First-principles data

| compound | space group | theory | ⟨d_NN⟩ for Ti [Å] |
|---|---|---|---|
| Zr3Ti3N | P1, no. 1 | r2SCAN | 2.088 |
| Ti3TaS2Te5Se | Pm, no. 6 | r2SCAN+D3(BJ) | 2.398 |